Calculated properties

NpBa₃F₁₀ (Cmcm, No. 63)
functional: r²SCAN
spontaneous magnetization: 0.15 T

C₈H₁₀CoN₄O₆S₂ (P1̄, No. 2)
functional: r²SCAN+rVV10
spontaneous magnetization: 0.12 T

Gd₃Se₄O₁₂F (P6₃mc, No. 186)
functional: r²SCAN
spontaneous magnetization: 0.75 T

Sc₄Ge₂O (I4/mmm, No. 139)
functional: r²SCAN
spontaneous magnetization: 0.15 T
spin polarization at the Fermi level: 38 %

GdSrSi₄N₇ (P6₃mc, No. 186)
functional: r²SCAN
spontaneous magnetization: 0.52 T

AuSiF₆ (P1̄, No. 2)
functional: r²SCAN+rVV10
spontaneous magnetization: 0.12 T

Ga₂ZnV (I4̄m2, No. 119)
functional: r²SCAN
spontaneous magnetization: 0.20 T
spin polarization at the Fermi level: -95 %

VY₂O₅ (C2/c, No. 15)
functional: r²SCAN+U
spontaneous magnetization: 0.10 T